Computed values

Formula & Symmetry & System & Theory & Result \\
\hline
rhombohedral LaPd$_2$Si & R$\bar{3}$m, #166 & - & HISS & DOS within ~0.2 eV of E$_F$ 0.393 states/eV per atom; mean Fermi velocity ⟨v$_F$⟩ 7.174 10⁵ m/s; arithmetic mean of the Voigt and Reuss shear moduli 24.59 GPa; VRH Young's modulus 68.48 GPa; stiffness matrix element C11 162.5 GPa; stiffness matrix element C12 87.77 GPa \\
Ti3Zn2Ga & P4/mmm & - & SCAN+rVV10 & DOS within ~0.2 eV of E$_F$ 0.879 states/eV per atom \\
tetragonal W$_2$IrCu & I4/mmm, #139 & - & MS-B86bl & DOS within ~0.2 eV of E$_F$ 1.073 states/eV per atom; mean Fermi velocity ⟨v$_F$⟩ 3.247 10⁵ m/s \\
cubic ScPdAg$_4$ & F$\bar{4}$3m, #216 & - & hybrid DFT (HSE06) & DOS within ~0.2 eV of E$_F$ 0.627 states/eV per atom; stiffness matrix element C11 129.6 GPa; stiffness matrix element C12 82.54 GPa; stiffness matrix element C44 -3.39 GPa \\
rhombohedral Ag$_5$Sn & R32, #155 & - & optB88-vdW & DOS within ~0.2 eV of E$_F$ 0.278 states/eV per atom \\
rhombohedral SrNiAuCd & R3m, #160 & on the lattice of SrNiAuZn & OFR2 & DOS within ~0.2 eV of E$_F$ 0.385 states/eV per atom; mean Fermi velocity ⟨v$_F$⟩ 5.569 10⁵ m/s \\
trigonal ordered Hf$_{0.5}$Zr$_{1.5}$In & P$\bar{3}$m1, #164 & - & r²SCAN-L & DOS within ~0.2 eV of E$_F$ 1.074 states/eV per atom \\
rhombohedral PdAlO$_2$ & R$\bar{3}$m, #166 & - & rVV10 & DOS within ~0.2 eV of E$_F$ 0.138 states/eV per atom \\